When diffusion of the pair of substitutional Mn and a vacancy on Si sites along the (131) twin boundary in C54 TiSi2 (with a the shortest axis and c the longest) is calculated with RPBE (remark: not checked against measurements), the segregation energy referenced to the identical defect in bulk TiSi2 (negative values favor segregation) is -1.63 eV.